Hg6As2Br2Cl (space group P-1) / r²SCAN+rVV10 / 5d-projected electron count per Hg site in the occupied bands: 9.9 / occupied Hg 5d band centre relative to E$_{F}$: -6.97 eV / 4s-projected electron count per As site in the occupied bands: 1.9 / occupied As 4s band centre relative to E$_{F}$: -11.05 eV / 4p-projected electron count per As site in the occupied bands: 3.7 / occupied As 4p band centre relative to E$_{F}$: -3.40 eV